Calculated properties

[transition-state theory on r²SCAN+rVV10] clean TiN(100) surface, reaction RuCpEt(CO)2 → Ru(C5H5)(CO)2* + Et* (RuCpEt(CO)2 = dicarbonyl(cyclopentadienyl)(ethyl)ruthenium) at a full inhibitor layer of aniline (bound by aniline → C6H6N* + ½ H2; 4.5 per nm²), in-plane cell area 1.78 nm², pressure of the gas 10 Pa (remark: not checked against measurements; from a constrained structure, not a true saddle; the final products' energy is unknown; the inhibitors move aside, over an unknown barrier; with estimated vibrations): common logarithm of the net per-site reaction rate in s⁻¹ at 150 °C, competition from other reactions ignored = -46.7, common logarithm of the net per-site reaction rate in s⁻¹ at 250 °C, competition from other reactions ignored = -37.9, common logarithm of the net per-site reaction rate in s⁻¹ at 350 °C, competition from other reactions ignored = -31.8
[transition-state theory on optB88-vdW//r²SCAN+rVV10] amorphous SiO2 with 4.1 OH per nm², carrying the product of O-H* + Mo(MeCp)(CO)2(NO) → O-Mo(CO)2(NO)* + MeCpH, reaction Mo(CO)2(NO)* + H2 → Mo(CO)(NO)(H2)* + CO, in-plane cell area 1.45 nm², pressure of the gas 10 Pa (remark: not checked against measurements; one patch of a glass that a learned potential made; the saddle may be that of another motion; the slab has a lower form): Arrhenius E_a of the reaction from the adsorbed state at 250 °C = 1.60 eV, log10(k/s⁻¹) from the adsorbed state at 250 °C = -2.2, log10 of the reverse rate constant in s⁻¹ at 250 °C = 11.4, log10 of the reaction probability per impingement at T = 250 °C = -15.6
[transition-state theory on r²SCAN+rVV10] bare ruthenium(0001), tetrakis(dimethylamido)hafnium adsorbed on a full inhibitor layer of phenol (bound by phenol → C6H5O* + ½ H2; 2.5 per nm²), less one molecule per cell,, supercell area of 1.57 nm² (remark: not checked against measurements; with estimated vibrations): E_a(molecular desorption, 250 °C) in the Arrhenius rate law = 1.03 eV, log10 of the attempt frequency for molecular desorption in s⁻¹ at 250 °C = 19.1, base-10 logarithm of the rate constant for desorption of the intact molecule in s⁻¹ at 150 °C = 6.9, base-10 logarithm of the rate constant for desorption of the intact molecule in s⁻¹ at 250 °C = 9.2, base-10 logarithm of the rate constant for desorption of the intact molecule in s⁻¹ at 350 °C = 10.8
[transition-state theory on HSE06-D3(BJ)//r²SCAN+rVV10] a-HfO2 (6.7 OH/nm²), (cyclopentadienyl)tris(dimethylamido)zirconium adsorbed on a full inhibitor layer of (dimethylamino)trimethylsilane (bound by SiMe3(NMe2) + H* → SiC3H9* + C2H7N; 2.5 per nm²), less one molecule per cell,, in-plane cell area 1.19 nm², pressure of the gas 10 Pa (remark: not checked against measurements; one patch of a glass that a learned potential made; with estimated vibrations): lg θ_eq for molecular adsorption at 250 °C, with no reactions considered = -3.3
[transition-state theory on rev-vdW-DF2//r²SCAN+rVV10] bare copper(110), reaction Ru(tmm)(CO)3 → Ru(tmm)(CO)2* + CO* (Ru(tmm)(CO)3 = tricarbonyl(trimethylenemethane)ruthenium), in-plane cell area 1.08 nm², pressure of the gas 10 Pa (remark: this method missed its lab check on sticking probabilities; a higher saddle may lie on the way; the adsorbed molecule has a nearly broken bond; the product can fall back, so it assumes a further step that takes 1 s; with estimated vibrations): common logarithm of the net per-site reaction rate in s⁻¹ at 150 °C, competition from other reactions ignored = -7.1, common logarithm of the net per-site reaction rate in s⁻¹ at 250 °C, competition from other reactions ignored = -5.5, common logarithm of the net per-site reaction rate in s⁻¹ at 350 °C, competition from other reactions ignored = -4.5, common logarithm of the net per-site reaction rate in s⁻¹ at 450 °C, competition from other reactions ignored = -4.0
[transition-state theory on rev-vdW-DF2//r²SCAN+rVV10] bare tungsten(110), reaction Ta(NtBu)(NMe2)3 → Ta(NtBu)(NMe2)2* + NMe2* (Ta(NtBu)(NMe2)3 = (tert-butylimido)tris(dimethylamido)tantalum) at a full inhibitor layer of aniline (bound by aniline → C6H6N* + ½ H2; 2.7 per nm²), less one molecule per cell,, in-plane cell area 1.48 nm², pressure of the gas 10 Pa (remark: not checked against measurements; its electronic state is in doubt; the product can fall back, so it assumes a further step that takes 1 s; with estimated vibrations): common logarithm of the net per-site reaction rate in s⁻¹ at 150 °C, competition from other reactions ignored = -10.2, common logarithm of the net per-site reaction rate in s⁻¹ at 250 °C, competition from other reactions ignored = -11.9, common logarithm of the net per-site reaction rate in s⁻¹ at 350 °C, competition from other reactions ignored = -13.0